r²SCAN run on In2SiB6O12 [R-3] finished: formation energy = -2.32 eV per atom